DFT results

The band of the symmetric Hf-O stretch of OH bonded to two Hf (mixed with the Hf-O stretch of O bonded to two Hf; one mode per cell) at the reacting site after the step Hf-O-H* + Hf(NMe2)4 → Hf-O-Hf(NMe2)3* + HNMe2 (earlier: HfCl4 binds at O-H and loses Cl as HCl, then H2O replaces the grafted group's Cl with OH, releasing HCl (three times)) on α-cristobalite SiO2(101) with 4.9 single silanols per nm² (1.6 nm² cell) was studied in rev-vdW-DF2 (remark: not checked against measurements; the product may have lower forms; less sure, as it couples to atoms that were held), where its IR intensity per cell with the field normal to the surface equals 19 km/mol.